DFT results

tetragonal Al3ZnY4 in P4/mmm, (110) slab, 12.4 Å film by r2SCAN meta-GGA -> N(E) within ~0.2 eV of EF 0.565 states/eV per atom
Hf3Pt2NiAl3 in P-62m, (10-10) surface, 18.3 Å film by HSE06 hybrid DFT (remark: doubtful) -> N(E) within ~0.2 eV of EF 0.308 states/eV per atom
cubic SnIrRuMg in F-43m by DFT (PBEsol) -> N(E) within ~0.2 eV of EF 0.372 states/eV per atom, mean Fermi velocity ⟨vF⟩ 6.789 10⁵ m/s, GH 100.4 GPa, Young's modulus E in the Hill approximation 256.0 GPa, C11 296.6 GPa, C12 135.7 GPa
orthorhombic PdIrHf2 in Cmcm, (001) slab, 8.6 Å film by HSE06 hybrid DFT -> N(E) within ~0.2 eV of EF 0.545 states/eV per atom